First-principles data

When a C atom (bonded to 3 H and N; C-N 1.44 Å) of intact adsorbed Al(NMe2)3 on clean Ir(111) surface (adsorbed at an areal density of 0.98/nm²) is calculated with PBEsol ΔSCF on r²SCAN+rVV10 geometries (remark: its lab check passed, but had no case like this), the E_B(C 1s) (E_F = 0, calibrated to one experimental line) is 284.65 eV.